Computed values

At the r²SCAN on r²SCAN+rVV10 geometries level, a surface Si atom (bonded to 3 N, and to C of the adsorbate; 2.2 Å below the adsorbate-free surface's top heavy atom) beside reacted CO (inserted into a surface Si-N bond) on amorphous Si3N4 with 4.3 F and 4.3 NH per nm² (coverage 0.86 per nm²) (remark: one small patch, and a learned potential made the glass; the surface is metastable, as it has a lower form; other products may be lower) shows a Bader charge on Si in the ground state of 3.00 e and a QTAIM charge of Si in the presence of the core hole, including the hole's charge of 2.67 e.

According to r2SCAN meta-GGA, the O_{C}-H_{i} associate in 4H-CSi (4H polytype, charge -1, on the C site with 4 Si at 1.89 Å, atom: Si with 1 H at 1.63 Å, 1 O at 1.70 Å and 3 C at 1.86 to 1.94 Å, 1.6 Å from the defect) has a ground-state Bader charge of Si of 2.84 e and a Bader charge difference Δq of Si (defective minus pristine crystal) of 0.11 e.